First-principles data

reaction Mo(PhEt)2(g) + 16 H2O2(g) → Mo(s) + 16 CO2(g) + 26 H2(g), PhEt: ethylbenzene by optB88-vdW//rev-vdW-DF2 (remark: this method missed its lab check, putting depositions too far uphill) -> ΔEel for the reaction -40.64 eV, ΔrG at 200 °C, pi = 1 bar for every gas -59.69 eV, ΔrG at 300 °C, pi = 1 bar for every gas -62.64 eV, ΔrG at 400 °C, pi = 1 bar for every gas -65.62 eV
reaction Ir(acac)3(g) + 45/4 O2(g) → Ir(s) + 9 CO2(g) + 6 CO(g) + 6 H2(g) + 9/2 H2O(g), acac: acetylacetonate by r²SCAN+rVV10//rev-vdW-DF2 (remark: this method missed its lab check, putting depositions too far uphill) -> ΔEel for the reaction -35.87 eV, ΔrG at 200 °C, pi = 1 bar for every gas -46.04 eV, ΔrG at 300 °C, pi = 1 bar for every gas -47.87 eV, ΔrG at 400 °C, pi = 1 bar for every gas -49.71 eV